Calculated properties

formula	space group	method	E_form [eV per atom]
CaSb2S3O	#8	SevenNet-0 (machine-learned potential)	-0.97